First-principles data

Formula, Symmetry, Theory, Result
orthorhombic CoGaMnTi, No. 47, r²SCAN, titanium 3d occupation number per atom 3.0; DOS-weighted average of E − E_F over occupied Ti 3d states -2.00 eV; manganese 3d occupation number per atom 5.8; DOS-weighted average of E − E_F over occupied Mn 3d states -2.25 eV; cobalt 3d occupation number per atom 7.8; DOS-weighted average of E − E_F over occupied Co 3d states -2.30 eV
triclinic C18H16BrNO2, No. 2, r2SCAN+rVV10, nitrogen 2p occupation number per atom 3.9; mean energy of the filled nitrogen 2p states measured from the valence band edge -7.19 eV; bromine 4p occupation number per atom 5.0; mean energy of the filled bromine 4p states measured from the valence band edge -2.77 eV
La4Cd2TlIn, R-3m, r²SCAN, indium 5p occupation number per atom 2.3; DOS-weighted average of E − E_F over occupied In 5p states -1.30 eV
rhombohedral Ba2ISb, No. 166, r2SCAN+rVV10, barium 5p occupation number per atom 6.0; mean energy of the filled barium 5p states measured from the valence band edge -13.24 eV; antimony 5s occupation number per atom 1.8; mean energy of the filled antimony 5s states measured from the valence band edge -7.23 eV; antimony 5p occupation number per atom 5.0; mean energy of the filled antimony 5p states measured from the valence band edge -0.40 eV